Formula, Space group, Case, Functional, Computed largest eigenvalue gap in the neighborhood of the Fermi level [eV], Computed energy gap between occupied and unoccupied states [eV], Total spin moment ms of the cell [μB], Maximum atom-resolved spin moment [μB], experiment
alpha-PbF2, Pnma, "indium on the lead site, 1 in 8", HSE06@PBE, 2.716, 1.282, 1, 0.310, "undoped PbF2 (cubic, Fm-3m): band gap 5.0 eV"